1. AlGa2InO6 in Cm, no. 8: SevenNet-l3i5 (machine-learned potential) bulk modulus B 146 GPa
2. ordered Sc0.6In0.4N in R-3m, no. 166: PET-MAD-S 1.6 (machine-learned potential) lowest zone-centre optic mode frequency (negative when imaginary) 88.27 cm⁻¹
3. Cd7S6Se in R3m, no. 160, ε_biax = -0.5% in the (0001) plane: Stillinger-Weber (force field) energy difference ΔE with respect to the unstrained lattice 0.534 meV atom⁻¹, mean in-plane normal stress in the tension-positive convention -0.683 GPa
4. ordered Hg0.5Zn0.5Te in R3m, no. 160: Stillinger-Weber (force field) mean atomic volume 30.9 Å3/atom
5. Br3Cl3Cs2Pb2 in Pmm2, no. 25: LDA (remark: doubtful: it includes the strain energy of another functional's geometry) formation energy -1.58 eV/atom
6. RuCoNiSi6 in P3m1: PET-OMat-S (machine-learned potential) lowest zone-centre optic mode frequency (negative when imaginary) 81.39 cm⁻¹
7. Al6Pt6W in Cm, no. 8: PET-OMat-S (machine-learned potential) Voigt–Reuss–Hill shear modulus 56.85 GPa, modulus of elasticity (Hill average) 150.8 GPa, Poisson's ratio ν_H in the Hill approximation 0.326, longitudinal sound velocity v_l (polycrystalline) 4.312 km/s, polycrystalline shear wave velocity 2.190 km/s, Debye temperature from elastic constants 288.0 K
8. AlN3Sc2 in I-4m2, no. 119: vdW-DF-cx mean atomic volume 13.1 Å3/atom
9. AlCaCuSb2 in P3m1, no. 156, ε_biax = +1.5% in the (0001) plane: SevenNet-0 (machine-learned potential) mean atomic volume 26.6 Å3/atom
10. CCd2OSr in P3m1, no. 156: GGA-PBEsol calculated band gap 0.00 eV
11. ordered Ga0.5In0.5Sb in C2/m, no. 12: r²SCAN mean atomic volume 25.4 Å3/atom
12. zinc phosphide in Pn-3m, no. 224: PW91 (remark: doubtful) density of states N(E) averaged over approximately E_F ± 0.2 eV 0.125 states/eV per atom
13. Bi4Cs4NiPd in C2/m, no. 12: WC calculated band gap 0.00 eV
14. Ca2O6ScTa in P4/mmm, no. 123: MACE-MPA-0 (machine-learned potential) mean atomic volume 13.2 Å3/atom
15. ordered Sn0.5Si0.5O2 in I41md, no. 109, ε_biax = +2.4% in the (001) plane: HSE06@PBE calculated smallest direct gap 4.202 eV
16. GeO6PbZn2 in R3, no. 146: GGA-PBE (remark: doubtful: it includes the strain energy of another functional's geometry) formation energy -1.24 eV/atom